Computed values

At the BEEF-vdW on rev-vdW-DF2 geometries level, an ordered monolayer of the carboxylic acid C9H18O2 (R-COOH → RCOO* + ½ H2, R = octyl) on bare WC(0001), ending in W (Γ = 3.9 molecules nm⁻², 2/cell) (remark: this kind of calculation missed its lab check; such changes were mostly too negative; a carboxylate has bent over, and binds through its carbon too) shows a work function change upon coating of -1.27 eV.